Computed values

Crystal & Symmetry & Case & Method & Remark & Result & measured \\
\hline
RuPt5Pd4 & P4/mmm & (110) surface, 3.9 Å film & HSE12s & doubtful: it includes the strain energy of another functional's geometry & E$_{surf}$ 1.91 J m-2 & - \\
tetragonal Au$_8$Cu (001) surface & I4/mmm, No. 139 & 3.9 Å film & MACE-MPA-0 (machine-learned potential) & - & E$_{surf}$ 0.92 J m-2 & - \\
tetragonal BaGa$_4$Al$_3$ & P4/mmm, No. 123 & - & r²SCAN & - & density of states within about 0.4 eV of the Fermi energy 0.262 states/eV per atom & - \\
orthorhombic Ta$_2$Ti$_3$C$_5$ & Immm, No. 71 & - & BEEF-vdW & doubtful: it includes the strain energy of another functional's geometry & heat of formation -0.84 eV atom⁻¹ & - \\
orthorhombic ordered In$_{0.25}$Al$_{0.75}$As$_{0.75}$Sb$_{0.25}$ & Amm2, No. 38 & neutral antisite Al on the As sublattice (next to 3 Al and 1 In), 32-atom cell, from the pure elements & OFR2 & doubtful: it includes the strain energy of another functional's geometry & formation enthalpy 3.00 eV & - \\
monoclinic BSF & P2$_1$/m, No. 11 & Br incorporated on the S sublattice, 1 in 16 & HSE06+D3(BJ) & doubtful: the k-mesh, or the interpolation on it, may be too coarse & theoretical maximum gap around the Fermi energy 3.868 eV & - \\
rhombohedral BaAg$_3$Te$_3$ & R$\bar{3}$, No. 148 & neutral Te vacancy, 28-atom cell, from the pure elements & PET-OMat-S (machine-learned potential) & - & formation enthalpy 0.45 eV & - \\
LaRhPdGa2 & P4/nmm & (100) surface, 4.3 Å film & GGA-PBEsol & - & density of states within about 0.2 eV of the Fermi energy 0.463 states/eV per atom & - \\
clinopyroxene CaZnGe2O6 & C2/c & Ga substituting for Ge, 1 in 8 & r²SCAN+D3(BJ) & - & total magnetic moment per cell 1 μB; largest single-site spin moment (m$_{max}$) 0.322 μB & - \\
rhombohedral ordered Mg$_{0.75}$Hg$_{0.25}$Te$_{0.25}$Se$_{0.75}$ & R3m, No. 160 & - & PBEsol+D3 & - & heat of formation -0.86 eV atom⁻¹ & - \\
trigonal EuZn$_2$Sb$_2$ & P$\bar{3}$m1, No. 164 & under -2% of biaxial strain in the (0001) plane (on the ordered crystal's own axes) & HSE & - & density of states within about 0.4 eV of the Fermi energy 0.040 states/eV per atom; spin polarization around the Fermi energy 57.11 %; largest single-site spin moment (m$_{max}$) 6.930 μB & - \\
trigonal ordered Mg$_{0.25}$Cd$_{0.25}$Zn$_{0.5}$Te (11$\bar{2}$0) surface & P3m1, No. 156 & 8.8 Å film & LDA & doubtful: it includes the strain energy of another functional's geometry & E$_{surf}$ 0.37 J m-2 & - \\
B1 barium oxide & - & - & LDA & - & polycrystalline longitudinal elastic wave velocity v$_l$ 4.686 km s⁻¹; transverse elastic wave velocity in the polycrystal 2.502 km s⁻¹; elastic Debye temperature θ$_D$ 306.0 K & longitudinal speed of sound = 4.489 km/s (rock salt, 280 K, adiabatic, Hill average of single-crystal constants, ultrasonic pulse), transverse speed of sound = 2.436 km/s (rock salt, single crystal, 298 K, Hill average from single-crystal constants, ultrasonic pulse), Debye temperature = 291.6 K (rock salt, 298 K, from elastic constants, Hill average of single-crystal constants) \\
trigonal Nb$_2$W$_2$CN$_3$ & P3m1, No. 156 & - & GGA-PBEsol & - & density of states within about 0.4 eV of the Fermi energy 0.268 states/eV per atom; isotropic shear modulus μ (Hill approximation) 229.2 GPa; Hill Young's modulus E$_H$ 569.8 GPa; elastic modulus C$_{11}$ 661.3 GPa; elastic modulus C$_{12}$ 195.6 GPa; elastic modulus C$_{13}$ 207.3 GPa & - \\
InGaAs2 & R-3m & (11-20) surface, 5.8 Å film & r²SCAN & - & nearest-neighbor distance averaged over all atoms 2.615 Å; extent of the slab's atomic coordinates along the surface normal 4.393 Å; minimum distance between any two atoms 2.552 Å & - \\
triclinic HfNbTi$_2$C$_4$ & P$\bar{1}$, No. 2 & - & GGA-PBEsol & - & volume per atom 10.8 A^3/atom & - \\